Calculated properties

cubic W (Im-3m), randomly distributed substitutional Ni on W sites, N_defects/N_sites = 3.0/100, static ions, directional average; PBEsol + Kubo-Greenwood; residual resistivity 20.8 μΩ cm; residual resistivity per defect concentration 6.9 μΩ cm per % of sites
cubic Rh (Fm-3m), randomly distributed substitutional Ga on Rh sites, N_defects/N_sites = 12.0/100, static ions, directional average; LDA + Kubo-Greenwood on PBEsol geometries; residual resistivity 40.8 μΩ cm; residual resistivity per defect concentration 3.4 μΩ cm per % of sites
cubic Al3Sc (Pm-3m), randomly distributed substitutional W on Al sites, mean over directions with stationary atoms, defect-to-lattice-site ratio 2.9:100, or 4% of the aluminum positions; PBEsol + Kubo-Greenwood; residual resistivity 63.8 μΩ cm; residual resistivity per defect concentration 22 μΩ cm per % of sites
orthorhombic TiSi2 (Fddd), randomly distributed substitutional Ru on Ti sites, mean over directions with stationary atoms, defect-to-lattice-site ratio 2.9:100, or 9% of the titanium positions; r2SCAN + Kubo-Greenwood on PBEsol geometries; residual resistivity 94.7 μΩ cm; residual resistivity per defect concentration 33 μΩ cm per % of sites
cubic CoSi2 (Fm-3m), randomly distributed substitutional Al on Si sites, mean over directions with stationary atoms, defect-to-lattice-site ratio 12.1:100, or 18% of the silicon positions; r2SCAN + Kubo-Greenwood on PBEsol geometries; residual resistivity 14.5 μΩ cm; residual resistivity per defect concentration 1.2 μΩ cm per % of sites
Mo (Im-3m), randomly placed Cr atoms on Mo sites, 6.0 per 100 lattice sites, begun with parallel moments, atoms at rest, averaged over directions, two spin channels in parallel; LDA + Kubo-Greenwood on PBEsol geometries (remark: the extrapolation to zero broadening is over 20% unsure; spin mixing could raise it); residual resistivity 1.1 μΩ cm; residual resistivity per defect concentration 0.18 μΩ cm per % of sites
cubic Cu (Fm-3m), randomly distributed substitutional Ru on Cu sites, N_defects/N_sites = 12.0/100, static ions, directional average; LDA + Kubo-Greenwood on PBEsol geometries; residual resistivity 109 μΩ cm; residual resistivity per defect concentration 9.1 μΩ cm per % of sites
cubic Ta (Im-3m), random distribution of interstitial fluorine, N_defects/N_sites = 3.0/100, static ions, directional average; r2SCAN + Kubo-Greenwood on PBEsol geometries (remark: not checked against measurements); residual resistivity 16.9 μΩ cm; residual resistivity per defect concentration 5.6 μΩ cm per % of sites
CuAl2 (I4/mcm), randomly placed Cl atoms on Al sites, 11.9 per 100 lattice sites, or 18% of the Al sites, atoms at rest, averaged over directions; r2SCAN + Kubo-Greenwood on PBEsol geometries (remark: the lattice partly rebuilt itself on relaxing; a cell changed shape, which a film might not allow); residual resistivity 123 μΩ cm; residual resistivity per defect concentration 10 μΩ cm per % of sites
a-Ni30Al45N25, static configuration from a melt quench; PBEsol + Kubo-Greenwood (remark: the same calculation in r2SCAN missed its lab check on glasses; the true value may be far higher, owing to localization; its elements have begun to separate, so it may depend on the cell's size; not fully relaxed; a learned potential made the glass); residual resistivity 338 μΩ cm
hexagonal Ru (P63/mmc), randomly distributed substitutional Mg on Ru sites, N_defects/N_sites = 12.0/100, static ions, directional average; PBEsol + Kubo-Greenwood; residual resistivity 65.4 μΩ cm; residual resistivity per defect concentration 5.5 μΩ cm per % of sites
orthorhombic Co2Si (Pnma), anti-site disordering, order parameter η = 0.74 (η = 1 ordered, η = 0 random), parallel initial spins, ions fixed, isotropic average, Mott two-current model (channel conductivities added); r2SCAN + Kubo-Greenwood on PBEsol geometries (remark: not checked against measurements; may be somewhat high, as the method gives the perfect crystal a resistivity too; spin mixing could raise it; the host has few or slow carriers, so it may be off severalfold; any ferromagnetism of this host is weak, and may not be real; this functional tends to overestimate metals' moments); residual resistivity 148 μΩ cm